First-principles data

MgScAlO4 [R3m], neutral O vacancy, O-rich; r²SCAN; E_f 6.8 eV
K2SiN2 [Ibam], neutral N vacancy, N-rich; r²SCAN; E_f 4.4 eV
hexagonal AgCu2Y6 [P-62m, #189], neutral V_Cu defect, at the Cu-rich extreme; r2SCAN+rVV10; E_f 0.7 eV
Ti7W6O30 [P3], neutral O vacancy, O-rich; r²SCAN; E_f 4.7 eV
K2PdS2 [Immm], neutral S vacancy, S-rich; r²SCAN; E_f 2.7 eV
monoclinic Al2CaO4 [P2_1/m, #11], neutral V_O defect, at the O-rich extreme; r²SCAN; E_f 7.3 eV
VSbO4 [I41md], neutral O vacancy, O-rich; r²SCAN; E_f 3.8 eV
monoclinic InPt2Ba2 [C2/c, #15], neutral V_Ba defect, at the Ba-rich extreme; r²SCAN; E_f 2.3 eV
triclinic WInO4 [P-1, #2], neutral V_O defect, at the O-rich extreme; r²SCAN; E_f 4.5 eV
Y2Rh3Sn5 [Cmc21], neutral Y vacancy, Y-rich; PBEsol; E_f 3.0 eV
orthorhombic CuHf2N [Cmcm, #63], neutral V_N defect, at the N-rich extreme; r²SCAN; E_f 4.1 eV
YZr3N4 [Pm-3m], neutral N vacancy, N-rich; r²SCAN; E_f 3.5 eV
AgPd2PtS4 [P42/m], neutral S vacancy, S-rich; r²SCAN; E_f 2.6 eV
VMnO3-II, neutral v_V defect, at the V-rich extreme; r2SCAN+U; E_f 5.2 eV
BiScSe3 [Pnma], neutral Se vacancy, Se-rich; r2SCAN+rVV10; E_f 2.0 eV
tetragonal GaCu2BS4 [I-4, #82], neutral V_Cu defect, at the Cu-rich extreme; r²SCAN; E_f 0.6 eV
orthorhombic TaCu2RbTe4 [Ama2, #40], neutral V_Cu defect, at the Cu-rich extreme; r²SCAN; E_f 1.0 eV
monoclinic VNiO4 [C2/m, #12], neutral v_O defect, at the O-rich extreme; r2SCAN+U; E_f 0.1 eV
6H-SrMnO3 [P63/mmc], neutral O vacancy, O-rich; r²SCAN; E_f 2.8 eV
AgZn2GaS4 [I-42m], neutral Zn vacancy, Zn-rich; r²SCAN; E_f 4.0 eV
pyrochlore Ir2La2O7, neutral V_O defect, at the O-rich extreme; PBEsol; E_f 4.0 eV
tetragonal ZnMgSi2Sb4 [I-4, #82], neutral V_Si defect, at the Si-rich extreme; r²SCAN; E_f 1.2 eV
monoclinic Hf3MgN4 [C2/m, #12], neutral V_N defect, at the N-rich extreme; r²SCAN; E_f 4.2 eV
rhombohedral Sr6BiAlB6O18 [R-3, #148], neutral V_O defect, at the O-rich extreme; r²SCAN; E_f 5.5 eV
cubic Re2WTi [Fm-3m, #225], neutral V_Ti defect, at the Ti-rich extreme; LDA; E_f 4.5 eV
shandite-type Tl2Pd3S2, neutral V_S defect, at the S-rich extreme; r²SCAN; E_f 2.2 eV
Mg5Au4Ge [C2/m], neutral Mg vacancy, Mg-rich; r²SCAN; E_f 1.2 eV
orthorhombic AgBa [Pnma, #62], neutral V_Ba defect, at the Ba-rich extreme; r²SCAN; E_f 1.7 eV
BiGaO3 [R3c], neutral Bi vacancy, Bi-rich; r²SCAN; E_f 6.5 eV
MgCd3Se4 [P-43m], neutral Cd vacancy, Cd-rich; r2SCAN+rVV10; E_f 4.0 eV
Ba2In2O5 [Ima2], neutral Ba vacancy, Ba-rich; r²SCAN; E_f 8.1 eV
tetragonal InAsS4 [I-4, #82], neutral V_In defect, at the In-rich extreme; r2SCAN+rVV10; E_f 3.0 eV